tetragonal Lu3ZrHgTl3 [P4mm, tetragonal] by r²SCAN (remark: the magnetic order is undecided) → net moment 0.03 μB per atom